F on O's site next to a vacancy of Si in alpha-quartz SiO2 (space group P3221) (charge -1, C1 symmetry, local vibrational mode: the 2nd highest of 2, mainly a stretch of Si-F, in a phonon gap) was studied in PBEsol at r²SCAN's lattice (remark: its lab check passed, but had no case like this), where its harmonic wavenumber equals 937 cm⁻¹.